Calculated properties

Crystal	Symmetry	Functional	Energy relative to the composition-weighted average of AlSb and GaSb in their F-43m forms [meV/atom]
ordered Al0.5Ga0.5Sb	P-4m2, No. 115	PET-MAD-S 1.6+D3(BJ) (machine-learned potential)	5.776
ordered Al0.75Ga0.25Sb	P-43m, No. 215	PET-MAD-S 1.6+D3(BJ) (machine-learned potential)	4.212